compound, symmetry, functional, formation energy from the elements [eV per atom]
C4HfTaV2, C2/m, r2SCAN, -0.72